- Al₂CuAg₂ (C2/m), (0 0 1) surface, 13.9 Å thick: DFT (PBE) surface energy 0.95 J/m2
- Ga3PAs2 (Imm2), (010) surface, 5.9 Å film: DFT-LDA E_vac − E_VBM 5.20 eV
- body-centered cubic elemental tantalum, (0 0 1) surface, 9.8 Å thick: EAM (force field) surface energy 2.03 J/m2; vs measured: Ta (Im-3m): mean surface energy 2.5 J/m² (solid at melting point)
- Sn₂HfS₄Se₂ (Cm): PET-OMAD-S+D3(BJ) (machine-learned potential) bulk modulus K 43 GPa
- Ni₂Pd₂GeSi₃ (Pm), neutral Ge interstitial, 32-atom host supercell: DFT (PBEsol) mean density of states in a window of roughly ±0.4 eV centred on E_F 0.338 states/eV per atom
- Sn₂AgAu (P3̄m1), (101̄0) surface, 7.4 Å thick: PET-MAD-S 1.6 (machine-learned potential) surface energy 0.67 J/m2
- C54 titanium disilicide, (0 0 1) surface, 4.3 Å thick: r2SCAN meta-GGA work function 3.90 eV; vs measured: TiSi2 (Fddd): work function 3.95 eV
- SiO2 (P1): DFT (PBE) calculated maximum gap around the Fermi energy 5.769 eV, calculated energy separation between the highest filled and lowest empty states 5.769 eV; vs measured: SiO2 (quartz, P3121): band gap 9.0 eV (approximate)